Computed values

Within phonons alone in r2SCAN, at 300 K, Ti2Ni2In (P42/mnm) is found to have a r2SCAN electron mean free path at room temperature, including any spin-orbit correction of 3.0 nm and a phonon-limited electrical resistivity at room temperature (r2SCAN, including any spin-orbit correction) of 60.87 μΩ-cm. Within derived from AMSET without the carriers' screening of phonons (r2SCAN's bands fitted to HSE06's, with spin-orbit coupling), and from the phonons' Boltzmann equation (r2SCAN+rVV10), TlInS₂-III is found to have a peak n-type ZT at 900 K with the lattice thermal conductivity scaled from 300 K of 0.741. CuBeGaSe₃ (Cm, no. 8) was studied in Boltzmann equation in the hybrid HSE06, where its HSE06 BTE fraction of phonon thermal conductivity arising from intermode tunneling at room temperature equals 0.73 %, its HSE06 Boltzmann-transport lattice thermal conductivity anisotropy (highest/lowest direction) at room temperature equals 1.28, its smallest eigenvalue of κ_lat (HSE06, phonon BTE, T = 300 K) equals 8.58 W/m·K, its HSE06-BTE average phonon linewidth normalized by frequency at room temperature equals 1.38 % and its Tr(κph)/3 at room temperature at the HSE06 level equals 9.66 W/m·K. Ta₂Ni₃Ga (101̄0) (P6₃/mmc, no. 194) was studied in r2SCAN meta-GGA, where its surface energy per unit area equals 2.50 J m⁻². Within r2SCAN meta-GGA, AgGe₂As₃ (021) (Cc, no. 9) is found to have a surface energy per unit area of 0.49 J m⁻². Zr₅Sn₃Se (P6₃/mcm, no. 193) was studied in r2SCAN meta-GGA, where its magnetization M equals 0.00 Bohr magnetons per atom. AlCr₄S₈ (F4̄3m, no. 216) was studied in r2SCAN meta-GGA, where its maximum local magnetic moment equals 2.65 μB, its saturation magnetization equals 0.53 T, its unsigned degree of spin polarisation at EF equals 100 % and its energy of the lowest non-ferromagnetic order relative to the ferromagnetic state equals 16 meV per magnetic atom. Ga₂TcCl₆ (Fm3̄m, no. 225) was studied in HSE06 hybrid DFT, where its calculated min. direct gap equals 3.16 eV. Within Boltzmann equation in the hybrid HSE06, LaTeCl (P4/nmm, no. 129) is found to have a HSE06 BTE fraction of phonon thermal conductivity arising from intermode tunneling at room temperature of 3.39 %, a HSE06 Boltzmann-transport lattice thermal conductivity anisotropy (highest/lowest direction) at room temperature of 1.29, a smallest eigenvalue of κ_lat (HSE06, phonon BTE, T = 300 K) of 2.78 W/m·K, a HSE06-BTE average phonon linewidth normalized by frequency at room temperature of 2.00 %, an average lattice thermal conductivity at room temperature from the Boltzmann transport equation (HSE06) of 3.33 W/m·K and an orientation-averaged phonon thermal conductivity at room temperature for a crystallite size of 20 nm, calculated with the HSE06 hybrid functional of 1.98 W/m·K. Within r2SCAN meta-GGA, TiSn₄O₁₀ (P1̄, no. 2) is found to have a shear modulus μ of 102 GPa and an E of 264 GPa. Within HSE06 hybrid DFT, K₃NO₄ (Pnma, no. 62) is found to have a magnetization M of 0.00 Bohr magnetons per atom. Within HSE06 hybrid DFT, Hf₂ZrGeO₈ (I4̄2m, no. 121) is found to have a calculated min. direct gap of 6.08 eV and a calculated Eg^SOC of 5.99 eV. Within r2SCAN meta-GGA, CdNpO₄ (Cmmm, no. 65) is found to have a formation energy from the elements of -2.48 eV/atom. η-AuSn4 (Ccce) was studied in Eliashberg theory (on r2SCAN's linear response, with PBEsol's spin-orbit correction), where its Sommerfeld constant from r2SCAN with any spin-orbit coupling correction included equals 9.05 mJ/(mol K²), its anisotropic Eliashberg Tc with the r2SCAN functional (incl. SOC correction, if any) equals 3.0 K, its electron-phonon coupling constant λ equals 0.80, its isotropic Eliashberg Tc equals 2.9 K, its relative width of the superconducting gap distribution on the Fermi surface in r2SCAN, with any spin-orbit coupling correction equals 24 % and its clean-limit London penetration depth (r2SCAN, with any spin-orbit correction) equals 52 nm. In experiments on AuSn4 (orthorhombic, Aea2), the superconducting temperature is 2.38 K. LaNbSi₃ (P6₃/mmc, no. 194) was studied in r2SCAN, from the optical spectrum, where its ħω_p (Drude) equals 3.12 eV. Mg₃Ag₄ (I4/mmm, no. 139) was studied in r2SCAN meta-GGA, where its r2SCAN resistivity of a square wire of width 8 nm at room temperature, including any spin-orbit correction equals 13.8 μΩ-cm, its τ_Drude (300 K, r2SCAN, SOC-corrected where applicable) equals 16.3 fs, its electrical resistivity due to phonon scattering at 77 K in the Ziman approximation, using r2SCAN with any correction for spin-orbit interaction equals 0.91 μΩ-cm, its unscreened plasma frequency (r2SCAN, spin-orbit corrected where applicable) equals 8.03 eV, its (1/ρ)(dρ/dT) of the phonon-limited resistivity at room temperature in r2SCAN with any SOC correction equals 0.352 % per K and its maximum-to-minimum directional resistivity ratio equals 1.02.